With r2SCAN meta-GGA, we obtain for ZnS (P6$_3$mc) (WZ, (0001)[1-100] shear loading, other σ$_{ij}$ = 0) a strain normal to the plane (at 21% shear strain) of -0.3 %, a strain normal to the plane (at 24.5% shear strain) of -0.5 %, a strain normal to the plane (at 28% shear strain) of -0.8 %, a strain normal to the plane (at 30.2% shear strain) of -0.9 %, a strain normal to the plane (at 31.5% shear strain) of -1.1 % and a strain normal to the plane (at 33.2% shear strain) of -1.2 %. Calculations on AlP (F-43m) (sheared along [11-2] on (111), cell otherwise free to relax) with r2SCAN meta-GGA yield a strain normal to the plane (at 1.4% shear strain) of 0.0 %, a strain normal to the plane (at 3.5% shear strain) of 0.0 %, a strain normal to the plane (at 7% shear strain) of 0.0 %, a strain normal to the plane (at 10.5% shear strain) of 0.0 %, a strain normal to the plane (at 14% shear strain) of -0.1 % and a strain normal to the plane (at 17.5% shear strain) of -0.2 %. Calculations on NbC (Fm-3m) (sheared along [1-10] on (110), cell otherwise free to relax) with r2SCAN meta-GGA (remark: past the first instability in r2SCAN) yield a strain normal to the plane (at 10.5% shear strain) of 1.5 %, a strain normal to the plane (at 14% shear strain) of 2.7 %, a strain normal to the plane (at 17.5% shear strain) of 4.3 %, a strain normal to the plane (at 21% shear strain) of 6.4 %, a strain normal to the plane (at 24.5% shear strain) of 8.7 % and a strain normal to the plane (at 28% shear strain) of 11.3 %. Calculations on ordered Ge-for-In substitution (1 per 8 In sites) in InP (F-43m) (neutral In$_7$GeP$_8$ supercell, space group F-43m, (111)[11-2] shear, all other stress components relaxed) with r2SCAN meta-GGA yield a strain normal to the plane (at 1.4% shear strain) of 0.0 %, a strain normal to the plane (at 3.5% shear strain) of 0.0 %, a strain normal to the plane (at 7% shear strain) of 0.1 %, a strain normal to the plane (at 10.5% shear strain) of 0.3 %, a strain normal to the plane (at 14% shear strain) of 0.4 % and a strain normal to the plane (at 17.5% shear strain) of 0.3 %.